DFT results

When Zn<sub>2</sub>Sn in Cmcm is calculated with r2SCAN meta-GGA, the ΔH<sub>f</sub> is 0.1 eV/atom.